First-principles data

C_N in TiN in I4/mmm (under -0.75% of biaxial strain in the (001) plane, 25% C) was studied in PBE, where its density of states within about 0.4 eV of the Fermi level equals 0.334 states/eV per atom.

Within PBEsol, neutral Ni_Mn (next to 8 Ni and 4 Pt) in Mn₂Pt₃Ni₃ in P4mm (32-atom cell) is found to have a density of states within about 0.4 eV of the Fermi level of 1.032 states/eV per atom, a spin polarisation near the Fermi level of -3.54 %, a net spin moment of the cell of 34.8 μB and a largest spin moment on one atom of 3.435 μB.

Sb_Te (next to 3 Mo) in TiMoTe₄ in P-6m2 (6.25% Sb) was studied in vdW-DF-C09, where its density of states within about 0.4 eV of the Fermi level equals 0.525 states/eV per atom.

Si₂GeC in P-4m2 was studied in RPBE, where its density of states within about 0.4 eV of the Fermi level equals 0.190 states/eV per atom.

Within r2SCAN, TaNbAl₆ in Cmmm (under -0.75% of biaxial strain in the (010) plane ({001} on the underlying tetragonal axes)) is found to have a density of states within about 0.4 eV of the Fermi level of 0.137 states/eV per atom.

S_C (next to 3 Ti and 3 V) in Ti₃VC₂N₂ in R3m (25% S) was studied in PBEsol, where its density of states within about 0.4 eV of the Fermi level equals 0.456 states/eV per atom.

Within PBEsol, neutral Nᵢ in BaCaAu₂Si₂ in Pmm2 (24-atom cell) is found to have a density of states within about 0.4 eV of the Fermi level of 0.497 states/eV per atom.

Neutral V_P in CaNiZnP₂ in I-4m2 (25-atom cell) was studied in PBE, where its density of states within about 0.4 eV of the Fermi level equals 0.386 states/eV per atom.

Zr2Ge2PCl in P4mm was studied in revPBE (remark: doubtful), where its density of states within about 0.4 eV of the Fermi level equals 0.226 states/eV per atom.

Ta₂WPtSi₂Ge₂ in Pm was studied in revPBE, where its density of states within about 0.4 eV of the Fermi level equals 0.601 states/eV per atom.

Within PBEsol, Se_C in TaWCN in Pmm2 (1 in 8) is found to have a density of states within about 0.4 eV of the Fermi level of 0.134 states/eV per atom.

Within rSCAN, Co₄SiGe in Pmc2₁ is found to have a density of states within about 0.4 eV of the Fermi level of 0.661 states/eV per atom, a spin polarisation near the Fermi level of -39.36 % and a largest spin moment on one atom of 1.066 μB.

Within PBE+D3(BJ), AlGaAs₂ in P4/mmm is found to have a density of states within about 0.4 eV of the Fermi level of 0.482 states/eV per atom.

Within r2SCAN, Ag₃Cu₃AlSn in Pm is found to have a density of states within about 0.4 eV of the Fermi level of 0.268 states/eV per atom.

CaCu₂O₃ in Pmmn was studied in PBE+D3(BJ), where its density of states within about 0.4 eV of the Fermi level equals 0.291 states/eV per atom.

WReS2Se2 in Pm was studied in PBE+D3(BJ), where its density of states within about 0.4 eV of the Fermi level equals 0.393 states/eV per atom.

Sn_Sb (7-fold site) in Ir3Ge7-type Mo₃Sb₇ (3.57% Sn) was studied in PBEsol, where its density of states within about 0.4 eV of the Fermi level equals 0.859 states/eV per atom.

Within PBE+rVV10L, TaNb₂Ge₆ in C222 is found to have a density of states within about 0.4 eV of the Fermi level of 0.358 states/eV per atom.

Within PW91, SrIr2 in I41/amd (under -1% of biaxial strain in the (001) plane) is found to have a density of states within about 0.4 eV of the Fermi level of 0.948 states/eV per atom.

Within LAK, ReW₃S₆Se₂ in P3m1 (remark: doubtful: the average over energy may be far from the value at the Fermi level itself, and can even change the other way) is found to have a density of states within about 0.4 eV of the Fermi level of 0.137 states/eV per atom.

Within PBE, NaLiMn₂S₄ in Pmm2 (remark: not the ground state; doubtful) is found to have a density of states within about 0.4 eV of the Fermi level of 0.390 states/eV per atom and a spin polarisation near the Fermi level of 50.16 %.

Within PW91, As_P (site 2 of 2) in Mn₂P in P-62m (16.7% As) is found to have a density of states within about 0.4 eV of the Fermi level of 0.873 states/eV per atom, a spin polarisation near the Fermi level of 17.92 %, a net spin moment of the cell of 23.8 μB and a largest spin moment on one atom of 2.906 μB.

Hf₂ZrSe₃Te₃ in Cm was studied in optB88-vdW, where its density of states within about 0.4 eV of the Fermi level equals 0.172 states/eV per atom.

Within r2SCAN, a neutral N vacancy (site 4 of 5) in In6N5P in P3m1 (36-atom cell) is found to have a density of states within about 0.4 eV of the Fermi level of 0.121 states/eV per atom.

I_Te (site 1 of 6) in TiPd₄Te₆Se₄ in P3m1 (16.7% I) was studied in LDA, where its density of states within about 0.4 eV of the Fermi level equals 0.555 states/eV per atom.

Si_Ge (next to 4 Ge) in Sn₃Ge₅ in R3 (1 in 20) was studied in r2SCAN, where its density of states within about 0.4 eV of the Fermi level equals 0.294 states/eV per atom.

B8 AlAs was studied in MS2 (remark: doubtful), where its density of states within about 0.4 eV of the Fermi level equals 0.191 states/eV per atom.

Within PBE, Au₂Cu₃Al₅ in C2/m is found to have a density of states within about 0.4 eV of the Fermi level of 0.234 states/eV per atom.

Within PBEsol, Co₃Fe₂Ni in Pmm2 is found to have a density of states within about 0.4 eV of the Fermi level of 1.195 states/eV per atom, a spin polarisation near the Fermi level of -42.18 % and a largest spin moment on one atom of 2.532 μB.

In substituting for Sn in SnPtSe4 in P-3m1 (1 in 4) was studied in LDA, where its density of states within about 0.4 eV of the Fermi level equals 0.212 states/eV per atom.

Zr substituting for Ti in TiNbSi4 in F222 (16.7% Zr) was studied in LDA, where its density of states within about 0.4 eV of the Fermi level equals 0.281 states/eV per atom.

Within PBEsol, P substituting for B (10-fold site) in Fe2Ni2B3 in C2/c (8.33% P) (remark: doubtful: the average over energy may be far from the value at the Fermi level itself, and can even change the other way) is found to have a density of states within about 0.4 eV of the Fermi level of 0.736 states/eV per atom.